DFT results

Calculations on K substituting for Ti in B11 TiAg (space group P4/nmm) (1 in 16) with HSE06 hybrid DFT (remark: doubtful: it includes the strain energy of another functional's geometry) yield a substitutional energy of 5.1 eV.
With r²SCAN+rVV10, we obtain for Na_Sr (site 2 of 2) in pseudowollastonite-type O₃SiSr (on 1 of 6 sublattice sites) a substitutional energy of 6.1 eV.
With rVV10, we obtain for Si substituting for Ga (site 1 of 6) in Ga2TeS (space group Cm) (1 in 18) (remark: doubtful) a substitutional energy of 1.1 eV.
Calculations on Te substituting for Br in Pb2As3O6Br (space group P21/m) (1 in 4) with DFT (PBEsol) yield a substitutional energy of 2.5 eV.
With r²SCAN+D3(BJ), we obtain for Sc_Ag in chalcopyrite AgInSe₂ (space group I4̄2d, no. 122) (on 1 of 10 sublattice sites) a substitutional energy of -1.2 eV.
With MACE-MPA-0 (machine-learned potential), we obtain for Hf substituting for V (site 1 of 3) in V5S8 (space group C2/m) (1 in 10) a substitutional energy of -1.3 eV.
With PET-OMat-S (machine-learned potential), we obtain for Li substituting for Cu (site 5 of 5) in PtCu5 (space group Cm) (1 in 30) a substitutional energy of -0.6 eV.
With DFT (PBEsol), we obtain for P_C (next to 3 Ge and 1 Si) in CGe₃Si (space group Cm, no. 8) (on 1 of 6 sublattice sites) a substitutional energy of -1.4 eV.